Simulation summary

Within r2SCAN+rVV10, melt-quenched amorphous SiO2-MgO (49 mol% MgO, balance SiO2) (remark: a learned potential made the glass; this method failed its lab check; its conductivities tend to be low) is found to have a Allen-Feldman thermal conductivity (100 K) of 0.499 W/(m K), a Allen-Feldman thermal conductivity (150 K) of 0.728 W/(m K), a Allen-Feldman thermal conductivity (200 K) of 0.885 W/(m K), a Allen-Feldman thermal conductivity (250 K) of 0.993 W/(m K), a Allen-Feldman thermal conductivity (400 K) of 1.17 W/(m K) and a Allen-Feldman thermal conductivity (500 K) of 1.23 W/(m K).

melt-quenched amorphous Ta2O5-HfO2-ZrO2 (34.2 mol% HfO2 and 28.8 mol% ZrO2, balance Ta2O5) was studied in r2SCAN+rVV10 (remark: a learned potential made the glass; this method failed its lab check; its conductivities tend to be low), where its Allen-Feldman thermal conductivity (100 K) equals 0.380 W/(m K), its Allen-Feldman thermal conductivity (150 K) equals 0.519 W/(m K), its Allen-Feldman thermal conductivity (200 K) equals 0.623 W/(m K), its Allen-Feldman thermal conductivity (250 K) equals 0.701 W/(m K), its Allen-Feldman thermal conductivity (400 K) equals 0.833 W/(m K) and its Allen-Feldman thermal conductivity (500 K) equals 0.876 W/(m K).

Within r2SCAN+rVV10, melt-quenched amorphous Si0.64Mg0.36OxNy (N/(N+O) = 0.29) (remark: a learned potential made the glass; this method failed its lab check; its conductivities tend to be low) is found to have a Allen-Feldman thermal conductivity (600 K) of 1.37 W/(m K).

melt-quenched amorphous Si0.59Al0.25La0.16OxNy (N/(N+O) = 0.27) was studied in r2SCAN+rVV10 (remark: a learned potential made the glass; this method failed its lab check; its conductivities tend to be low), where its Allen-Feldman thermal conductivity (100 K) equals 0.382 W/(m K), its Allen-Feldman thermal conductivity (150 K) equals 0.565 W/(m K), its Allen-Feldman thermal conductivity (200 K) equals 0.701 W/(m K), its Allen-Feldman thermal conductivity (250 K) equals 0.800 W/(m K), its Allen-Feldman thermal conductivity (400 K) equals 0.974 W/(m K) and its Allen-Feldman thermal conductivity (500 K) equals 1.03 W/(m K).

Within r2SCAN+rVV10, melt-quenched amorphous As12Ge24Te64 (remark: a learned potential made the glass; this method failed its lab check; its conductivities tend to be low) is found to have a Allen-Feldman thermal conductivity (600 K) of 0.135 W/(m K).

melt-quenched amorphous Hf0.87Lu0.13OxNy (N/(N+O) = 0.31) was studied in r2SCAN+rVV10 (remark: a learned potential made the glass; this method failed its lab check; its conductivities tend to be low), where its Allen-Feldman thermal conductivity (600 K) equals 0.943 W/(m K).

Within r2SCAN+rVV10, melt-quenched amorphous C0.52H0.48 (ρ = 1.716 g/cm³) (remark: a learned potential made the glass; this method failed its lab check; its conductivities tend to be low) is found to have a Allen-Feldman thermal conductivity (100 K) of 0.361 W/(m K), a Allen-Feldman thermal conductivity (150 K) of 0.534 W/(m K), a Allen-Feldman thermal conductivity (200 K) of 0.675 W/(m K), a Allen-Feldman thermal conductivity (250 K) of 0.791 W/(m K), a Allen-Feldman thermal conductivity (400 K) of 1.03 W/(m K) and a Allen-Feldman thermal conductivity (500 K) of 1.14 W/(m K).

Within r2SCAN+rVV10, melt-quenched amorphous Sn0.45In0.32Ga0.23O1.725 (remark: a learned potential made the glass; this method failed its lab check; its conductivities tend to be low) is found to have a Allen-Feldman thermal conductivity (100 K) of 0.440 W/(m K), a Allen-Feldman thermal conductivity (150 K) of 0.584 W/(m K), a Allen-Feldman thermal conductivity (200 K) of 0.685 W/(m K), a Allen-Feldman thermal conductivity (250 K) of 0.756 W/(m K), a Allen-Feldman thermal conductivity (400 K) of 0.868 W/(m K) and a Allen-Feldman thermal conductivity (500 K) of 0.902 W/(m K).

Within r2SCAN+rVV10, amorphous Hf45Zr37Sc18 oxide (remark: a learned potential made the glass; this method failed its lab check; its conductivities tend to be low) is found to have a Allen-Feldman thermal conductivity (100 K) of 0.439 W/(m K), a Allen-Feldman thermal conductivity (150 K) of 0.630 W/(m K), a Allen-Feldman thermal conductivity (200 K) of 0.773 W/(m K), a Allen-Feldman thermal conductivity (250 K) of 0.874 W/(m K), a Allen-Feldman thermal conductivity (400 K) of 1.03 W/(m K) and a Allen-Feldman thermal conductivity (500 K) of 1.08 W/(m K).

melt-quenched amorphous Al2O3-ZnO (47.1 mol% Al2O3, balance ZnO) was studied in r2SCAN+rVV10 (remark: a learned potential made the glass; this method failed its lab check; its conductivities tend to be low), where its Allen-Feldman thermal conductivity (100 K) equals 0.456 W/(m K), its Allen-Feldman thermal conductivity (150 K) equals 0.663 W/(m K), its Allen-Feldman thermal conductivity (200 K) equals 0.815 W/(m K), its Allen-Feldman thermal conductivity (250 K) equals 0.925 W/(m K), its Allen-Feldman thermal conductivity (400 K) equals 1.11 W/(m K) and its Allen-Feldman thermal conductivity (500 K) equals 1.17 W/(m K).

melt-quenched amorphous Si0.05B0.15C0.8 (ρ = 2.995 g/cm³) was studied in r2SCAN+rVV10 (remark: a learned potential made the glass; this method failed its lab check; its conductivities tend to be low), where its Allen-Feldman thermal conductivity (600 K) equals 2.79 W/(m K).

amorphous Zr69Si25Hf6 oxide was studied in r2SCAN+rVV10 (remark: a learned potential made the glass; this method failed its lab check; its conductivities tend to be low), where its Allen-Feldman thermal conductivity (600 K) equals 1.08 W/(m K).